With TASK, we obtain for interstitial H near the interface of pseudomorphic Si0.5Ge0.5 on Si(001) (1.4 Å into the Si0.5Ge0.5 from interface 1, bonded to 1 Ge + 1 Si at charge +1, bonded to 1 Si at charge -1) (remark: one site in one model; shallow levels aren't counted; its depth differs with its charge) a stable defect charge at EF − EV = 0, with EV that of Si0.5Ge0.5 of 1 e and an equilibrium charge state with EF at the conduction band edge of Si0.5Ge0.5 of -1 e.